formula; system; method; remark; H − H(separated reactants) at 298 K [kJ mol⁻¹]
HfHI3···SiH3SiH2I product complex formed by gas-phase ligand exchange between HfI4 and Si2H6; singlet; PW6B95-D3(BJ)//ωB97X-D3(BJ); not checked against measurements; 56.4
product complex of the gas-phase ligand exchange Cu(dmap)2 + Si2H6 → CuH(dmap) + CH3N(CH3)CH2CH(CH3)OSiH2SiH3; "doublet; dmap: 1-dimethylamino-2-propoxide"; ωB97M-V//ωB97X-D3(BJ); not checked against measurements; -42.4
reactant-complex minimum on the gas-phase potential energy surface for the protolysis Zn(C2H5)2 + CH3CH(CH3)OH → Zn(CH3CH(CH3)O)(C2H5) + C2H6; singlet; r2SCAN-D4//ωB97X-D3(BJ); not checked against measurements; -33.2
intermediate in the Rh(SiCl3)(CO)2 + HCl channel of the gas-phase RhCl(CO)2 + SiHCl3 reaction; singlet, whose only reacting bonds are the old Rh-Cl and the new Rh-Si, off the path; r2SCAN-D4//ωB97X-D3(BJ); not checked against measurements; -76.7